When Y$_{4}$SiAs$_{2}$Se in No. 119 is calculated with r2SCAN meta-GGA, the modulus of rigidity is 53.4 GPa, the Young modulus is 130 GPa, the Poisson's ratio σ is 0.22, the density is 5.16 g/cc, the inverse volume compressibility is 78.4 GPa and the universal anisotropy factor A$_{U}$ is 0.58.
When Na$_{6}$(AsF$_{6}$)F$_{6}$ in No. 2 is calculated with r2SCAN meta-GGA, the mean Na Bader volume is 8.5 Å^3, the mean As Bader volume is 5.0 Å^3 and the mean F Bader volume is 16.2 Å^3.
When Zr$_{2}$Ti$_{2}$N$_{3}$ in No. 12 is calculated with r2SCAN meta-GGA, the ρλ figure of merit along the worst transport axis is 18.3 ×10⁻¹⁶ Ω m².
When SrMoO$_{3}$(SeO$_{3}$) in No. 2 is calculated with r2SCAN with spin–orbit coupling, the SOC-corrected r2SCAN band gap is 2.65 eV.
When Ti$_{2}$CuZn$_{5}$ in No. 139 is calculated with r2SCAN meta-GGA, the Fermi-level DOS projected onto Ti 3d orbitals (per eV per Ti atom) is 0.82, the Fermi-level DOS projected onto Cu 3d orbitals (per eV per Cu atom) is 0.065 and the Fermi-level DOS projected onto Zn 3d orbitals (per eV per Zn atom) is 0.009.
We ran r2SCAN meta-GGA on Mn$_{3}$Pd$_{4}$Zn in No. 139 and found that its Fermi-level DOS projected onto Mn 3d orbitals (per eV per Mn atom) is 0.078, its Fermi-level DOS projected onto Pd 4d orbitals (per eV per Pd atom) is 0.040 and its Fermi-level DOS projected onto Zn 3d orbitals (per eV per Zn atom) is 0.002.
When BaSrGa$_{2}$Al$_{2}$ in No. 99 is calculated with r2SCAN meta-GGA, the density of states at the Fermi energy is 0.16 per eV per atom.
We ran r2SCAN meta-GGA on Ta$_{4}$CoB in No. 124 and found that its Fermi-level DOS projected onto Ta 5d orbitals (per eV per Ta atom) is 0.65, its Fermi-level DOS projected onto Co 3d orbitals (per eV per Co atom) is 0.76 and its Fermi-level DOS projected onto B 2p orbitals (per eV per B atom) is 0.10.
When Sc$_{2}$PtSn in No. 123 is calculated with r2SCAN meta-GGA, the mean Sc Bader volume is 11.5 Å^3, the mean Pt Bader volume is 27.0 Å^3 and the mean Sn Bader volume is 31.1 Å^3.
When CeS$_{4}$Cl$_{4}$ in No. 2 is calculated with r2SCAN+rVV10, the nearest-neighbour S–S distance is 1.89 Å and the Ce–Cl nearest-neighbor distance is 2.58 Å.
We ran r2SCAN meta-GGA on Ni$_{4}$Al$_{11}$ in No. 2 and found that its mean Bader charge on nickel atoms is -3.17 e and its mean Bader charge on aluminum atoms is 1.15 e.
We ran r2SCAN meta-GGA on R-phase TiNi in No. 147 and found that its maximum spin moment within an atomic sphere is 0.34 μ_B.
We ran r2SCAN+rVV10 on La5GeS5 in C2/m and found that its La–S nearest-neighbor distance is 2.89 Å and its La–Ge nearest-neighbor distance is 2.96 Å.
We ran r2SCAN meta-GGA on β-PdZn in No. 123 and found that its unscreened plasma energy of the conduction electrons is 7.43 eV, its smallest principal value of unscreened ħω_p is 6.38 eV, its quasi-static Q$_{LSPR}$ (−ε$_{1}$/ε$_{2}$) at 633 nm is 0.63, its total solar absorptance of an opaque surface is 32 %, its VLT (10 nm film) is 39 % and its hyperbolic bandwidth is 0.00 eV.
We ran r2SCAN meta-GGA on SrPtGa in No. 194 and found that its Re(ε) at 633 nm is -6.4 and its imaginary part of the dielectric function at 633 nm is 11.
We ran r2SCAN with spin–orbit coupling on CaMn(PO$_{4}$)$_{2}$ in No. 12 and found that its magnetocrystalline anisotropy constant is 0.052 MJ/m³ and its E$_{MCA}$ is 0.045 meV per magnetic atom.